Computed values

Within r2SCAN, Co5 Ni1 [Pm] is found to have a density of states within about 0.4 eV of the Fermi level of 0.803 states/eV per atom, a spin polarisation near the Fermi level of -69.03 % and a largest spin moment on one atom of 1.875 μB.